DFT results

formula	space group	theory	average distance from the Br site to its first coordination shell [Å]
Mg$_{3}$PBr$_{3}$	Pm	DFT (r2SCAN)	2.632